First-principles data

Task: estimate the HSE06 hybrid DFT result for substitutional As on the Ga site near the interface of Al2O3 on cation-terminated In0.5Ga0.5As(001) (3.1 Å deep in In0.5Ga0.5As, measured from interface 1 (upper cation-terminated (001) face of In0.5Ga0.5As against Al2O3), 4 As neighbours) (remark: one site in one model; this method missed its lab check).
Answer: vertical charge transition level above the In0.5Ga0.5As VBM (charge +2 → +1) 0.49 eV, Franck-Condon relaxation energy in charge state +1 after the vertical transition from +2 0.26 eV, vertical charge transition level above the In0.5Ga0.5As VBM (charge +1 → +2) -0.03 eV, Franck-Condon relaxation energy in charge state +2 after the vertical transition from +1 0.26 eV and mass-weighted displacement ΔQ between charge states +2 and +1 3.2 amu^½ Å